{"formula": "IGZO", "sg": "P2/m", "case": "Se atom occupying an O lattice site, ordered cation arrangement, O site bonded to 1 Ga and 3 In at 2.15 Å on average, net magnetization 0 μB (q = +4), 1 μB (q = +3)", "xc": "HISS", "remark": "it has rearranged away from the named sites; one charge is never the lowest (negative U); an unsure charge correction; this method missed its lab check", "trap level Et − Ev (3+/4+) [eV]": 2.34, "trap depth Ec − Et (3+/4+) [eV]": 1.70}
{"formula": "alpha-quartz SiO2", "sg": "P3221", "case": "Hg on Si's site, net spin 1 μB at charge +1 and 0 μB at charge 0", "xc": "r²SCAN", "remark": "it has rearranged away from the named sites; the same atoms are lower as another defect; this method missed its lab check", "trap level Et − Ev (0/+) [eV]": 0.20, "trap depth Ec − Et (0/+) [eV]": 6.40}
{"formula": "2H-aluminum nitride", "case": "Os atom occupying an Al lattice site, lowest formation energy configuration for each q", "xc": "r²SCAN", "remark": "not checked against measurements", "trap level Et − Ev (0/+) [eV]": 2.70, "∂(ε(+1/0) − E_VBM)/∂P [meV/GPa]": 4, "pressure coefficient of the depth of the (+1/0) charge transition level below the conduction band edge [meV/GPa]": 38}
{"formula": "single Sc atom adsorbed on a suspended 2H-WS2 monolayer", "xc": "r2SCAN+rVV10", "remark": "such values missed their lab check", "trap level Et − Ev (−/0) [eV]": 2.30, "trap depth Ec − Et (−/0) [eV]": -0.32, "charge-state transition energy E(0/-1) on the absolute vacuum scale [eV]": -3.66}
{"formula": "tetragonal hafnium dioxide", "case": "B atom occupying an O lattice site", "xc": "r2SCAN with HSE06 band edges", "remark": "an unsure finite-size correction; the host's gap may be too narrow", "trap level Et − Ev (3−/5+) [eV]": 4.44, "trap depth Ec − Et (3−/5+) [eV]": 1.92}
{"formula": "m-zirconium oxide", "case": "Ge atom occupying a Zr lattice site", "xc": "G0W0 from r2SCAN + r2SCAN relaxation energies", "remark": "the host's gap may be too narrow; the carriers probably lie mostly on the host's atoms; not converged with the cell's size; not checked against measurements", "trap level Et − Ev (2−/0) [eV]": 3.90}
{"formula": "In substitutional at the Bi site of freestanding single-layer BiOCl", "xc": "rev-vdW-DF2", "remark": "one charge is never the lowest in HSE06 (negative U); such values missed their lab check", "trap level Et − Ev (−/0) [eV]": 2.68, "trap depth Ec − Et (−/0) [eV]": 0.07, "charge-state transition energy E(0/-1) on the absolute vacuum scale [eV]": -4.98, "trap level Et − Ev (2−/−) [eV]": 2.41, "trap depth Ec − Et (2−/−) [eV]": 0.35, "charge-state transition energy E(-1/-2) on the absolute vacuum scale [eV]": -5.25}
{"formula": "CH_Te defect in free-standing single-layer 2H-MoTe2", "xc": "rev-vdW-DF2", "remark": "a carrier spreads over the cell; such values missed their lab check", "trap level Et − Ev (0/+) [eV]": -0.57, "trap depth Ec − Et (0/+) [eV]": 1.68, "charge-state transition energy E(+1/0) on the absolute vacuum scale [eV]": -5.65, "trap level Et − Ev (−/0) [eV]": 0.31, "trap depth Ec − Et (−/0) [eV]": 0.80, "charge-state transition energy E(0/-1) on the absolute vacuum scale [eV]": -4.77}
{"formula": "germanium-I", "case": "complex of substitutional As and substitutional P, lowest formation energy configuration for each q", "xc": "HSE", "remark": "the pair may not be bound", "trap level Et − Ev (+/2+) [eV]": 0.20, "∂(ε(+2/+1) − E_VBM)/∂P [meV/GPa]": 7, "pressure coefficient of the depth of the (+2/+1) charge transition level below the conduction band edge [meV/GPa]": 44}
{"formula": "interstitial chromium within the layer of free-standing single-layer 2H-MoSe2", "xc": "HSE", "remark": "the same atoms are lower as another defect; such values missed their lab check", "trap level Et − Ev (−/0) [eV]": 1.68, "trap depth Ec − Et (−/0) [eV]": 0.30, "charge-state transition energy E(0/-1) on the absolute vacuum scale [eV]": -4.04}
{"formula": "hawleyite (cadmium(II) sulfide)", "case": "Li atom occupying a Cd lattice site", "xc": "HSE", "remark": "not checked against measurements", "trap level Et − Ev (−/+) [eV]": 0.42, "trap depth Ec − Et (−/+) [eV]": 1.69}
{"formula": "hafnium orthosilicate", "sg": "I41/amd", "case": "Y atom occupying a Si lattice site", "xc": "HSE", "remark": "the host's gap may be too narrow; not checked against measurements", "trap level Et − Ev (−/0) [eV]": 1.71, "trap depth Ec − Et (−/0) [eV]": 5.51}
{"formula": "HZO", "sg": "Pc", "case": "complex of a F atom occupying an O lattice site and a W atom occupying a Hf lattice site, ordered alloy, ground-state structure in each charge state", "xc": "HSE", "remark": "not checked against measurements", "trap level Et − Ev (0/+) [eV]": 4.45, "∂(ε(+1/0) − E_VBM)/∂P [meV/GPa]": 35, "pressure coefficient of the depth of the (+1/0) charge transition level below the conduction band edge [meV/GPa]": -24}
{"formula": "Zr atom at an interstitial site inside a suspended 1T-ZrSe2 monolayer", "xc": "r2SCAN+rVV10+SOC", "remark": "a shallow level, mostly set by the cell's size; depends on the cell's size; the same atoms are lower as another defect; such values missed their lab check", "trap level Et − Ev (0/+) [eV]": 0.56, "trap depth Ec − Et (0/+) [eV]": 0.13, "charge-state transition energy E(+1/0) on the absolute vacuum scale [eV]": -5.27}
{"formula": "scandium aluminum nitride ScAl7N8", "sg": "Cm", "case": "C atom occupying a N lattice site, ordered alloy, Wyckoff position 4b coordinated by 3 Al and 1 Sc atoms at 1.91 Å on average", "xc": "HSE", "remark": "the host's gap may be too narrow; not checked against measurements", "trap level Et − Ev (3+/4+) [eV]": 0.51, "trap depth Ec − Et (3+/4+) [eV]": 4.87, "trap level Et − Ev (0/3+) [eV]": 0.86, "trap depth Ec − Et (0/3+) [eV]": 4.52, "trap level Et − Ev (−/0) [eV]": 2.43, "trap depth Ec − Et (−/0) [eV]": 2.95}
{"formula": "Dy2O3", "sg": "Ia-3", "case": "B on Dy's site, on the 8a site with 6 O neighbours at a mean 2.28 Å", "xc": "r2SCAN with HSE06 band edges + a polaron self-interaction correction", "remark": "the host's gap may be too narrow; the carriers probably lie mostly on the host's atoms; 4f levels left out", "trap level Et − Ev (0/+) [eV]": 1.31, "trap depth Ec − Et (0/+) [eV]": 4.14}
{"formula": "α-quartz germanium oxide", "case": "In atom occupying a Ge lattice site", "xc": "DD-RSH-CAM", "remark": "not converged with the cell's size; the host's gap may be too wide; this method missed its lab check", "trap level Et − Ev (0/3+) [eV]": 3.47, "trap depth Ec − Et (0/3+) [eV]": 5.20}
{"formula": "O interstitial in 3:2:1 (In:Ga:Zn) amorphous In-Ga-Zn oxide", "case": "at a site where it rests at charge 0 as a peroxide ion, with O bonded to Ga at 1.91 Å, In at 2.16 Å, and O bonded to Zn at 1.98 Å, Ga at 2.01 Å", "xc": "HSE", "remark": "a learned potential made the glass; not checked against measurements, and a related check on crystals missed; one site in one model", "trap level Et − Ev (2−/0) [eV]": 1.59}
{"formula": "β-gallia", "case": "complex of a C atom occupying an O lattice site and a Ti atom occupying a Ga lattice site, lowest formation energy configuration for each q", "xc": "DD-r2SCAN", "remark": "its two charges lie on unlike sites or axes; not checked against measurements", "trap level Et − Ev (−/+) [eV]": 3.94, "∂(ε(+1/-1) − E_VBM)/∂P [meV/GPa]": 11, "pressure coefficient of the depth of the (+1/-1) charge transition level below the conduction band edge [meV/GPa]": 34}
{"formula": "a vacancy of Se beside a vacancy of Se in the same plane in free-standing monolayer SnSe (puckered)", "xc": "rev-vdW-DF2", "remark": "one charge is never the lowest in HSE06 (negative U); an unsure charge correction; such values missed their lab check", "trap level Et − Ev (2−/−) [eV]": 0.90, "trap depth Ec − Et (2−/−) [eV]": 0.11, "charge-state transition energy E(-1/-2) on the absolute vacuum scale [eV]": -3.63}
{"formula": "fluorite calcium fluoride", "case": "C at an interstitial site", "xc": "G0W0 from r2SCAN + r2SCAN relaxation energies", "remark": "a lower state may be missing; the host's gap may be too narrow; a doubtful quasiparticle; not converged with the cell's size; not checked against measurements", "trap level Et − Ev (+/2+) [eV]": 5.17}
{"formula": "4H-silicon carbide", "case": "Ni at an interstitial site, total spin moment of 1 μB in the +1 charge state and 0 μB in the 0 charge state", "xc": "r²SCAN", "remark": "this method missed its lab check", "trap level Et − Ev (0/+) [eV]": 0.22, "trap depth Ec − Et (0/+) [eV]": 2.39}
{"formula": "sinoite (disilicon dinitride oxide)", "case": "Li atom occupying a Si lattice site", "xc": "r2SCAN with HSE06 band edges", "remark": "the host's gap may be too narrow; the carriers probably lie mostly on the host's atoms", "trap level Et − Ev (0/+) [eV]": 1.33, "trap depth Ec − Et (0/+) [eV]": 5.29}
{"formula": "wurtzite cadmium selenide", "case": "As atom occupying a Cd lattice site", "xc": "r2SCAN+rVV10 with HSE06 band edges", "remark": "spin-orbit coupling matters here, and is left out; a charge may not be stable", "trap level Et − Ev (+/2+) [eV]": 0.01, "trap depth Ec − Et (+/2+) [eV]": 1.58}
{"formula": "β-silicon nitride", "case": "N vacancy, nitrogen site having 3 silicon neighbours, mean distance 1.74 Å, excess of spin-up over spin-down worth 1 μB at charge 0 and 0 μB at charge -1, charge 0 relaxed to a metastable form", "xc": "HISS", "remark": "this method missed its lab check", "trap level Et − Ev (−/0) [eV]": 3.58, "trap depth Ec − Et (−/0) [eV]": 3.05}
{"formula": "indium aluminum nitride InAl7N8", "sg": "Cm", "case": "B atom occupying a N lattice site, atomically ordered alloy, substitution at the 2a Wyckoff site, 4 neighbouring Al atoms, average site–Al distance 1.94 Å", "xc": "DD-RSH-CAM", "trap level Et − Ev (2−/−) [eV]": 3.89, "trap depth Ec − Et (2−/−) [eV]": 1.34}
{"formula": "rhombohedral YOF", "sg": "R-3m", "case": "C on O's site", "xc": "HSE", "remark": "the host's gap may be too narrow", "trap level Et − Ev (2−/−) [eV]": 4.27, "trap depth Ec − Et (2−/−) [eV]": 2.36}
{"formula": "P substitutional at the Te site of freestanding single-layer GaTe", "xc": "r2SCAN+rVV10+SOC", "remark": "such values missed their lab check", "trap level Et − Ev (0/+) [eV]": -0.21, "trap depth Ec − Et (0/+) [eV]": 1.92, "charge-state transition energy E(+1/0) on the absolute vacuum scale [eV]": -5.62, "trap level Et − Ev (−/0) [eV]": 0.63, "trap depth Ec − Et (−/0) [eV]": 1.08, "charge-state transition energy E(0/-1) on the absolute vacuum scale [eV]": -4.78}
{"formula": "B-tantalum(V) oxide", "case": "vanadium atom occupying a Ta lattice site", "xc": "HSE", "remark": "less sure for a partly filled d or f shell; the host's gap is unsure; this method missed its lab check", "trap level Et − Ev (−/0) [eV]": 2.32, "trap depth Ec − Et (−/0) [eV]": 2.44, "trap level Et − Ev (2−/−) [eV]": 3.27, "trap depth Ec − Et (2−/−) [eV]": 1.49}
{"formula": "In3AlAs4", "sg": "P-43m", "case": "interstitial Mo, an ordered alloy", "xc": "DD-RSH-CAM", "remark": "a lower state may be missing; spin-orbit coupling matters here, and is left out; less sure for a partly filled d or f shell; a charge may not be stable; this method missed its lab check", "trap level Et − Ev (2+/3+) [eV]": 0.24, "trap depth Ec − Et (2+/3+) [eV]": 0.91, "trap level Et − Ev (+/2+) [eV]": 0.37, "trap depth Ec − Et (+/2+) [eV]": 0.79}
{"formula": "S site substituted by OH in free-standing 2D 1T-SnS2", "xc": "HSE", "remark": "depends on the cell's size; such values missed their lab check", "trap level Et − Ev (−/0) [eV]": 2.56, "trap depth Ec − Et (−/0) [eV]": -0.03, "charge-state transition energy E(0/-1) on the absolute vacuum scale [eV]": -4.89}
{"formula": "Al7BN8", "sg": "Cm", "case": "interstitial As, an ordered alloy", "xc": "HSE", "remark": "a lower state may be missing; the host's gap may be too narrow; this method missed its lab check", "trap level Et − Ev (2+/3+) [eV]": 2.15, "trap depth Ec − Et (2+/3+) [eV]": 2.90, "trap level Et − Ev (+/2+) [eV]": 2.42, "trap depth Ec − Et (+/2+) [eV]": 2.64, "trap level Et − Ev (2−/−) [eV]": 4.30, "trap depth Ec − Et (2−/−) [eV]": 0.75}